* Pt4Si3Ge (Pm), -1.5% biaxial strain in the (001) plane: r²SCAN density of states within about 0.2 eV of the Fermi level 0.220 states/eV per atom, energy relative to the unstrained cell 6.192 meV/atom, mean in-plane stress, positive in tension -4.316 GPa
* fluorite-type Al2Cu, at 10 GPa: r²SCAN density of states within about 0.2 eV of the Fermi level 0.258 states/eV per atom, mean Fermi velocity 11.96 10⁵ m/s
* AgIn (P3m1), +1.6% uniaxial strain along [0001], other dimensions held: revPBE (remark: doubtful) density of states within about 0.2 eV of the Fermi level 0.333 states/eV per atom
* monoclinic FeTi2S3Se (Cm): PBEsol density of states within about 0.2 eV of the Fermi level 0.556 states/eV per atom
* FePdCo2 (I4/mmm), +2.4% biaxial strain in the (001) plane: PBEsol density of states within about 0.2 eV of the Fermi level 1.015 states/eV per atom, mean Fermi velocity 3.171 10⁵ m/s, spin polarisation near the Fermi level -71.23 %, largest spin moment on one atom 2.779 μB, energy relative to the unstrained cell 10.44 meV/atom, mean in-plane stress, positive in tension 5.384 GPa
* Ba2TaTiO6 (P4/mmm): optB88-vdW density of states within about 0.2 eV of the Fermi level 0.227 states/eV per atom
* tetragonal TiNbC2 (P4/mmm), +4.5% biaxial strain in the (001) plane, other dimensions held: optB88-vdW density of states within about 0.2 eV of the Fermi level 0.362 states/eV per atom, mean Fermi velocity 5.940 10⁵ m/s
* rhombohedral Zr3Mo3Bi2 (R32), -3% biaxial strain in the (0001) plane: PBE (remark: doubtful) density of states within about 0.2 eV of the Fermi level 0.580 states/eV per atom
* orthorhombic Hf3Zr (Pmm2), +2.4% biaxial strain in the (010) plane: PBE density of states within about 0.2 eV of the Fermi level 0.788 states/eV per atom, mean Fermi velocity 3.536 10⁵ m/s
* TaNbN2 (Imm2): PBE density of states within about 0.2 eV of the Fermi level 0.060 states/eV per atom
* orthorhombic MoAg (Cmmm): PBEsol density of states within about 0.2 eV of the Fermi level 0.653 states/eV per atom, mean Fermi velocity 5.915 10⁵ m/s
* PtPdTe2S2 (Pm), -1.6% biaxial strain in the (001) plane: r²SCAN+D3(BJ) density of states within about 0.2 eV of the Fermi level 0.127 states/eV per atom, energy relative to the unstrained cell 0.581 meV/atom, mean in-plane stress, positive in tension -0.779 GPa
* Ag3Zn (Pm-3m), on the lattice of Hg3Zn: TPSS density of states within about 0.2 eV of the Fermi level 0.353 states/eV per atom
* trigonal Hg3SeTe2 (P-3m1), at 1 GPa: WC (remark: doubtful) density of states within about 0.2 eV of the Fermi level 0.530 states/eV per atom
* tetragonal CaMnPBr (P4/mmm): PBEsol (remark: not the ground state) density of states within about 0.2 eV of the Fermi level 0.230 states/eV per atom, mean Fermi velocity 3.323 10⁵ m/s, spin polarisation near the Fermi level -18.54 %, largest spin moment on one atom 4.230 μB
* HfZrTaSe6, free-standing 2D crystal: PBE (remark: doubtful) density of states within about 0.2 eV of the Fermi level 0.426 states/eV per atom